DFT results

## a single Ru adatom on Cu(100) with Ge in a quarter of its top layer
transition-state theory on PBEsol with r2SCAN+rVV10's prefactor results
remark: not checked against measurements; a lower route may have been missed; the adatom is metastable, as it's lower once it enters or rearranges the surface; functionals disagree on its spin; the added element's arrangement is assumed
surface-diffusion hop rate per path, lowest-barrier direction, 25 °C: 8.3e-05 s⁻¹
surface-diffusion hop rate per path, lowest-barrier direction, 100 °C: 0.19 s⁻¹
surface-diffusion hop rate per path, lowest-barrier direction, 250 °C: 1200 s⁻¹
surface-diffusion hop rate per path, lowest-barrier direction, 400 °C: 160000 s⁻¹